{"compound": "interstitial H in amorphous Ga-Zn oxide (Ga:Zn = 1:1)", "system": "162-atom sample no. 2", "method": "DD-PBE0", "remark": "a learned potential made the glass; not checked against measurements; corrected for the glass's own relaxation", "(+1/-1) transition level below the conduction band minimum (most stable site for each charge state, hydride only for charge -1) [eV]": 0.44, "(+1/-1) charge transition level below the conduction band minimum, between the most stable site of each charge state [eV]": 0.46}
{"compound": "alpha-quartz silicon(IV) oxide", "space_group": "P3₂21, trigonal", "system": "Agᵢ center, charge 0, spin 1/2, about C2 symmetry, nucleus: Si with 4 O at 1.63 to 1.71 Å and 1 Ag at 2.46 Å, 2.46 Å from the atom with the most spin", "method": "DD-PBE0 on HSE06 geometries", "remark": "this charge is never the stable one", "Voronoi atomic spin population ρ [electrons]": 0.195}
{"compound": "hydroxylated m-ZrO₂(1̄11) with 4.5 bridging OH/nm²", "system": "reaction MoOCl4 → MoOCl3* + Cl*, 1.33 nm² of surface per supercell", "method": "r²SCAN+rVV10", "remark": "other bonds change too", "bond distance of the new Mo-O bond in the final state [angstrom]": 1.77, "bond distance of the new Cl-Zr bond in the final state [angstrom]": 2.56}
{"compound": "the reaction SiFN(CH3)2* → SiN(CH3)2* + F* on Si-terminated tetragonal WSi2(112)", "method": "rev-vdW-DF2", "r(Si···F) of the scissile bond in the transition structure [angstrom]": 1.86, "magnitude of the imaginary frequency at the transition state in the rigid-slab approximation [cm⁻¹]": 153, "transition-state net Bader charge of the adsorbate [e]": -0.23, "zero-point energy correction to the forward activation energy [eV]": -0.06}
{"compound": "TaCl₅ adsorbed on H-terminated Si(110), with one H on each top Si atom", "system": "intact molecule, surface coverage 0.80 nm^-2", "method": "ωB97M-V//r²SCAN+rVV10", "remark": "not checked against measurements", "adsorption energy E_ads (negative = exothermic) [eV]": -0.56}
{"compound": "4-atom Cu cluster on bare bixbyite In2O3(111)", "system": "best structure from the search, no reaction with the substrate", "method": "HSE06+D3(BJ)//r²SCAN+rVV10", "remark": "the same calculation in r2SCAN+rVV10 missed its lab check; rests on an intact structure that is metastable against reacting with the surface", "fragmentation energy, N → 2 + 2 atoms, both fragments adsorbed [eV]": 0.94}
{"compound": "gas-phase DEA reaction CoI(CO) + e⁻ → Co(CO) + I⁻", "method": "PBE0-D3(BJ)//ωB97X-D3(BJ)", "remark": "not checked against measurements", "E_th (thermochemical, 0 K) [eV]": 0.63}
{"compound": "rutile TiO2", "space_group": "P42/mnm", "system": "interstitial Si", "method": "r²SCAN with HSE06 band edges + a polaron self-interaction correction", "remark": "a lower state may be missing; such peaks were too low in GaN", "peak photon energy emitted if hole capture by the +3 charge state is radiative [eV]": 2.56}
{"compound": "MoSi2", "space_group": "I4/mmm", "system": "C11b structure, in tension along [101], other stresses relaxed", "method": "PBEsol", "true tensile stress at 1% strain [GPa]": 4.71, "true tensile stress at 2.5% strain [GPa]": 11.2, "true tensile stress at 5% strain [GPa]": 20.2, "true tensile stress at 7.5% strain [GPa]": 26.9, "true tensile stress at 10% strain [GPa]": 31.9}
{"compound": "aqueous Si-Br hydrolysis on post-halogen-etch Si (SiH₂(SiH₃)-Br cluster) with H₃O⁺ as the acid", "system": "3 extra explicit H2O, [etchant] = 1 M, associative pathway", "method": "ωB97M-V/SMD//B3LYP-D4", "remark": "this method missed its lab check; probably too high, as the hydronium must stay beside the bond", "ΔG_RC relative to isolated reactants (T = 25 °C) [kJ mol⁻¹]": 35.5, "Gibbs free energy of the intermediate (adduct) relative to the separated reactants at 25 °C [kJ mol⁻¹]": 46.2, "ΔG(separated reactants → TS2) for Si–Br bond cleavage with transfer of hydrogen at 25 °C [kJ mol⁻¹]": 54.1, "Gibbs free energy of the product complex relative to the separated reactants at 25 °C [kJ mol⁻¹]": 49.6}
{"compound": "Nb(CH₃)₃Cl* on Si-terminated NbSi₂(101̄2)", "method": "rev-vdW-DF2", "remark": "some starts fell apart, so it may be short-lived", "shortest Nb-Si distance (adsorbate Nb, surface Si) [angstrom]": 2.65, "shortest niobium-niobium bond from adsorbate to surface [angstrom]": 3.05, "shortest C-Si distance (adsorbate C, surface Si) [angstrom]": 1.96, "shortest C-Nb distance (adsorbate C, surface Nb) [angstrom]": 2.54, "shortest H-Nb distance (adsorbate H, surface Nb) [angstrom]": 2.11, "shortest Cl-Si distance (adsorbate Cl, surface Si) [angstrom]": 2.24}
{"compound": "clean Ru(0001)", "system": "band of the O-H stretch of OH bonded to three Ru (one mode per cell) at the reacting site after the step H2O → OH* + H* (H2O dissociates at a bond to H), computational cell 1.0 nm² in area", "method": "PBEsol", "remark": "the product may have lower forms", "d_avg of the bonds involved in the stretching mode [angstrom]": 0.974}
{"compound": "amorphous InGaZnO4", "system": "O atom (bonded to 2 Ga and 1 Zn at 1.82 to 1.98 Å), defect-free, quenched sample 2", "method": "LAK on r²SCAN geometries", "remark": "such values missed their lab check; a learned potential made the glass", "¹⁷O C_Q [MHz]": 4.36}
{"compound": "indium zinc oxide (amorphous, 1 In per 3 Zn)", "system": "O atom (bonded to 1 In and 3 Zn; 3.72 Å from the defect) at interstitial H (charge +1; as a hydroxyl; nearest metals Zn at 2.5 Å, Zn at 2.5 Å, Zn at 2.6 Å, Zn at 2.6 Å and Zn at 2.6 Å)", "method": "LAK on r²SCAN geometries", "remark": "such values missed their lab check; a learned potential made the glass; includes a lasting rearrangement of the glass", "¹⁷O C_Q [MHz]": -3.28}
{"compound": "an O vacancy with added H and F near the interface of amorphous HfO2 on amorphous InGa3Zn2O8", "system": "0.7 Å into the amorphous InGa3Zn2O8 from interface 1", "method": "HISS", "remark": "one site in one model; a nearby site is lower; a lower state of another sort isn't counted; a lower structure may be missing; not checked against measurements", "energy of the passivating reaction with atom exchange against H₂ and F₂ molecules (negative when exothermic), Fermi level mid-gap in amorphous InGa₃Zn₂O₈ [eV]": -4.31, "passivation reaction energy (negative if exothermic) from HF (Fermi level at mid-gap of amorphous InGa3Zn2O8) [eV]": -1.27}
{"compound": "gaseous P(NMe2)", "system": "name: (dimethylamido)phosphorus", "method": "ωB97M-V//ωB97X-D3(BJ)", "lowest-energy spin multiplicity": 1}
{"compound": "gas-phase silylation MoCp(CO)2(NO) + SiH4 → Mo(SiH3)(CO)2(NO) + CpH", "method": "transition-state theory with Eckart tunneling on PW6B95-D3(BJ)//ωB97X-D3(BJ)", "remark": "not checked against measurements", "log10 k at 100 °C (high-pressure limit, k in cm³ molecule⁻¹ s⁻¹)": -46.3, "log10 k at 200 °C (high-pressure limit, k in cm³ molecule⁻¹ s⁻¹)": -39.3, "log10 k at 300 °C (high-pressure limit, k in cm³ molecule⁻¹ s⁻¹)": -34.8, "log10 k at 400 °C (high-pressure limit, k in cm³ molecule⁻¹ s⁻¹)": -31.5}
{"compound": "In-Ga-Zn oxide (amorphous, 1:3:2 metal atomic ratio)", "system": "Zn atom (neighbours O at 2.02, 2.07, 2.08, 2.13, 2.19 and 2.33 Å; nearest metal Ga at 2.87 Å), pristine, quenched model 2", "method": "LAK ΔSCF on r²SCAN geometries", "remark": "not checked against measurements; a learned potential made the glass", "Zn 2p core-level binding energy shift relative to the Zn average in the defect-free film [eV]": -0.43}
{"compound": "clean Si-Co-Si trilayer-terminated CoSi₂(111)", "system": "C atom (bonded to H, O and 2 C) of intact adsorbed AlMe2(OiPr), adsorbed at an areal density of 0.91/nm²", "method": "r²SCAN ΔSCF on r²SCAN+rVV10 geometries", "remark": "its lab check passed, but had no case like this; at best metastable, as a reacted form is lower", "binding energy of the C 1s photoemission line (zero at the Fermi level, calibrated using one measured line) [eV]": 286.09}
{"compound": "indium gallium oxide (amorphous, 3 In per 1 Ga)", "system": "Ga atom (bonded to 4 O; 2.95 Å from the defect) at an O vacancy holding one H (charge +1; as H on metal; the missing O was bonded to 2 In and 1 Ga; nearest metals Ga at 1.8 Å, In at 2.6 Å, In at 2.6 Å, Ga at 2.9 Å and In at 3.6 Å)", "method": "LAK on r²SCAN geometries", "remark": "such values missed their lab check; a learned potential made the glass; the sign means little, as η is near 1", "⁷¹Ga quadrupole coupling C_Q (eQV_zz/h) [MHz]": -9.5}
{"compound": "gas-phase dissociative electron attachment e⁻ + Co(allyl)(CO)3 → Co(CO)3⁻ + allyl", "method": "PBE0-D3(BJ)//ωB97X-D3(BJ)", "remark": "not checked against measurements; the double hybrid and the other functionals disagree", "E_th (thermochemical, 0 K) [eV]": 0.53}
{"compound": "amorphous Al₂O₃ with 7.2×10¹⁴ OH/cm²", "system": "Mo(CO)6 adsorbed on a full inhibitor layer of 1,2,4-triazole (bound by triazole + OH* → C2H2N3* + H2O; 2.7 per nm²), lateral cell area 1.11 nm², under 10 Pa of gas", "method": "transition-state theory on r²SCAN+rVV10", "remark": "not checked against measurements; one patch of a glass that a learned potential made; the slab has a lower form; with estimated vibrations", "log₁₀ of the equilibrium fractional surface coverage of the undissociated molecule at 250 °C, reactions excluded": -5.8}
{"compound": "ruthenium monoaluminide (RuAl)", "space_group": "Pm3̄m, cubic", "system": "W_Ru at the (110) APB, R = 1/2[11̄1], after in-plane sliding away from the ideal structure", "method": "PBEsol on r²SCAN geometries", "remark": "not checked against measurements; the reference site may not be converged", "ΔE_seg (site adjacent to the fault plane, nearest position, negative = segregation favored) [eV]": -0.387}
{"compound": "Al(CH₃CH(CH₂)CH₃)Cl₂ adsorbed on Al/Rh-terminated RhAl(110)", "method": "rev-vdW-DF2", "maximum Al–Cl bond distance in the adsorbate [angstrom]": 2.33}